Simulation summary

We ran HSE06 hybrid DFT on O interstitial near the GeO2–Ge(001) interface (depth 1.2 Å into Ge measured from interface 1, 2 Ge neighbours bonded at charge 0, 2 Ge at charge -2, Fermi energy at the Ge VBM, O2-molecule reference) (remark: one site in one model; the defect moves or rebonds away from this site; not converged with the cell's size; not checked against measurements) and found that its ΔE_f, charge state 0 is -2.11 eV and its ΔE_f, charge state -2 is -0.39 eV.

When a C atom (in C3H9ClSbSeSi; bonded to 3 H and Si; one of 3 alike) of the adsorbed product of the step O-SbCl2* + Se(SiMe3)2 → O-SbCl(Se(SiMe3))* + SiMe3Cl (earlier: SbCl3 binds at O-H and loses Cl as HCl) on α-cristobalite SiO2(101) with 4.9 single silanols per nm² (coverage 0.61 per nm²) is calculated with r²SCAN on r²SCAN+rVV10 geometries (remark: the product may have lower forms), the net Bader charge of the carbon atom in the ground state is -0.67 e and the range (max − min) of C 1s shifts over like atoms in the initial-state approximation is 0.23 eV.

We ran rev-vdW-DF2 on a cluster of 6 Nb atoms on the bare (0001) surface of α-Al2O3 (best structure from the search, no reaction with the substrate) (remark: the same calculation in r2SCAN+rVV10 missed its lab check; the program warned about an electronic state) and found that its mean adsorption energy per atom relative to free atoms (positive = exothermic) is 5.49 eV.

We ran ωB97X-D3(BJ) on gaseous Nb(NH2NH)(CH3)3Cl and found that its dipole moment is 6.52 D.

When an O atom (bonded to 2 In and 3 Zn; to 1 In and 3 Zn without the defect; 2.98 Å from the defect) at an O vacancy (charge 0; the missing O was bonded to 4 Zn; nearest metals Zn at 1.5 Å, Zn at 1.6 Å, Zn at 1.7 Å, Zn at 2.9 Å and Zn at 3.2 Å) in a-InGaZnO (In:Ga:Zn = 5:1:6) is calculated with r2SCAN meta-GGA (remark: not checked against measurements; a learned potential made the glass; with the core hole its sign may differ), the ΔE_B(O 1s, initial state) with respect to the pristine-film O average is -0.17 eV and the initial-state ΔBE(O 1s) vs. the same atom without the defect is 0.09 eV.

We ran r²SCAN on HSE06 geometries on cadmium incorporated on the silicon sublattice in 4H-SiC (P63mc, hexagonal) (4H polytype, charge 0, spin 1, on the hexagonal site of Si, about Cs symmetry, nucleus: C with 3 Si at 1.84 to 1.86 Å and 1 Cd at 2.20 Å, with the most spin, mean of 3 alike) (remark: in a test radical the isotropic part was over 25% off the all-electron value) and found that its isotropic ¹³C hyperfine coupling constant is 29.1 MHz and its dipolar ¹³C hyperfine coupling constant T (A∥ = a_iso + 2T) is 18.6 MHz.

We ran r²SCAN + Landauer transport on Sc at the Σ17 (410)[001] symmetric tilt grain boundary in fcc Cu (dopant on Cu site, 3.79 dopant atoms/nm²) (remark: this method missed its lab check on pure metals' clean boundaries; may not be converged) and found that its solute contribution to the specific grain boundary resistance is 0.12 fΩ m², its specific resistance is 0.250 fΩ m², its mean electron reflectivity is 22.1 % and its specific Landauer conductance (per unit area) is 0.8854 ×10¹⁵ S/m².

We ran r²SCAN on HSE06 geometries on fluorine incorporated on the oxygen sublattice next to zirconium incorporated on the yttrium sublattice in cubic Y2O3 (Ia-3, cubic) (charge +1, spin 1/2, on the Y site with 6 O at a mean 2.28 Å, about C1 symmetry, nucleus: Y with 6 O at 2.25 to 2.34 Å, 3.48 Å from the atom with the most spin) (remark: hardly checked against measurements for such a metal; the isotropic part lacks core polarization) and found that its ⁸⁹Y isotropic hyperfine coupling constant is -7.91 MHz and its anisotropic ⁸⁹Y hyperfine parameter b (A∥ = a + 2b) is -0.32 MHz.

We ran transition-state theory on CCSD(T)//ωB97M-V on the gas-phase reaction RhCl(PF3)2 + H2 → RhH(PF3)2 + HCl (remark: not checked against measurements; the saddle lies below the separated products; oxidative addition wasn't searched) and found that its lg(k′/s⁻¹) at 200 °C and 100 Pa coreactant partial pressure, pseudo-first-order is -1.0, its lg(k′/s⁻¹) at 300 °C and 100 Pa coreactant partial pressure, pseudo-first-order is 0.7 and its lg(k′/s⁻¹) at 400 °C and 100 Pa coreactant partial pressure, pseudo-first-order is 1.9.

We ran RPBE on rescaled r²SCAN geometries on an additional B atom in a-WSi2 (ensemble average over cells, no zero-point contribution) (remark: not checked against measurements; for H in metallic glasses such barriers are mostly above the measured ones; a learned potential made the glass) and found that its permeation activation energy per atom, referred to the α-rhombohedral B reference state is 1.70 eV.

When a surface As atom (bonded to 2 Ga and As; 1.0 Å above the adsorbate-free surface's top heavy atom) beside reacted N2O (split into N2 (with no bond to the surface) and O (on Ga)) on clean (110) surface of GaAs (coverage 0.74 × 10¹⁴ cm⁻²) is calculated with PBEsol ΔSCF on r²SCAN+rVV10 geometries (remark: its lab check passed, but had no case like this; its calibration, in a metal, may not carry over; other products may be lower), the As 3d5/2 binding energy (referenced to the vacuum level of the adsorbate-free surface, calibrated to one measured line) is 45.70 eV.

We ran r2SCAN meta-GGA on Si on Ga's site with added H near the interface of pseudomorphic Al0.25Ga0.75N on GaN(0001) (4.2 Å into the Al0.25Ga0.75N from interface 1, the Ga face, (0001), of GaN against Al0.25Ga0.75N) (remark: one site in one model; the passivant doesn't stay bonded at the defect; its depth differs with its charge; not checked against measurements) and found that its binding energy (positive if bound) relative to interstitial H 5.0 Å into the Al0.25Ga0.75N (Fermi level at the VBM of GaN) is -0.13 eV and its binding energy (positive if bound) relative to interstitial H 5.0 Å into the Al0.25Ga0.75N (Fermi level at mid-gap of GaN) is -0.13 eV.

We ran rev-vdW-DF2 on solid Cr(C6H7N)(CO)3 (C6H7N has SMILES Nc1ccccc1) (molecular solid, P-1, 2 f.u. per primitive cell) (remark: this method missed its lab check on differences between like compounds; this functional's sublimation energies depend on the pseudopotentials) and found that its static-lattice sublimation energy is 124.4 kJ mol⁻¹, its subl. enthalpy (298 K) is 118.2 kJ mol⁻¹, its energy required to separate the crystal into isolated molecules frozen at their crystal geometry is 133.5 kJ mol⁻¹ and its monomer relaxation energy E(optimized) − E(crystal geometry) is -9.0 kJ mol⁻¹.

We ran r²SCAN+rVV10 on r²SCAN geometries on cleavage through a sheet of interstitial Fe in the (10-10) plane of AlN (P63mc) (wurtzite structure, 1.62 Fe per nm² or 1 per 4 primitive cells of the plane, neutral cell, cut between atomic planes 1.79 Å apart, with Al and N outermost on both sides) (remark: not checked against measurements; may depend on the slab's thickness) and found that its relaxed ΔW_sep per Fe atom (bulk-to-surface E_seg, negative if embrittling) is -4.63 eV, its relative change in relaxed W_sep vs. the pure crystal is -22.9 % and its Griffith work of fracture after relaxation (both fracture surfaces together) is 4.04 J/m2.

When an isolated Fe adatom at a close-packed step edge of Mo(110) is calculated with transition-state theory on RPBE with r²SCAN+rVV10's prefactor (remark: the same calculation in r2SCAN+rVV10 missed its lab check on barriers), the single-path rate of terrace migration by hopping at 25 °C is 230000 s⁻¹, the single-path rate of terrace migration by hopping at 100 °C is 5.6e+06 s⁻¹, the single-path rate of terrace migration by hopping at 250 °C is 2.1e+08 s⁻¹ and the single-path rate of terrace migration by hopping at 400 °C is 1.6e+09 s⁻¹.

When Cr solute at the CSL-matched Cu(111)‖Ru(0001) interface (interfacial solute density of one atom per 0.72 nm², 13:12 surface cells in coincidence at 16.1°, ruthenium layer strained by -2.7% and -2.7%) is calculated with RPBE (remark: the same calculation in r2SCAN missed its lab check; an idealized interface, with no sites tried inside the Ru; the conductor would break within itself first), the Rice-Wang ΔW_sep per solute, solute retained on the cleaved Ru surface (< 0 embrittling) is 0.51 eV.